First-principles data

r²SCAN+rVV10 run on PdAgCsBr6 (space group P312, no. 149) finished: computed VBM–CBM gap = 0.54 eV
HSE06 run on VSi2O6 (space group C2/c, no. 15) finished: computed VBM–CBM gap = 2.63 eV
r2SCAN run on AuCo2Ta2 (space group P4/mbm, no. 127) finished: computed VBM–CBM gap = 0.00 eV
HSE06 run on IrSbS4 (space group C2/m) finished: computed VBM–CBM gap = 1.79 eV